Simulation summary

- reaction Al(CH3CH(CH2)CH3)2(Cp)* → Al(CH3CH(CH2)CH3)(Cp)* + CH3CH(CH2)CH3* on Al/Cu-terminated θ-CuAl2(101): RPBE//rev-vdW-DF2 (remark: this method puts whole depositions too far uphill) reaction energy (each species adsorbed separately) -0.28 eV
- loss of one I atom from adsorbed CH₃CH₂I to the Mo(110) surface, leaving C₂H₅* and I*, at a CO precoverage of 10.7 per nm², 1.12 nm² surface supercell: optB88-vdW//rev-vdW-DF2 (remark: not checked against measurements) reaction energy (each species adsorbed separately) -0.59 eV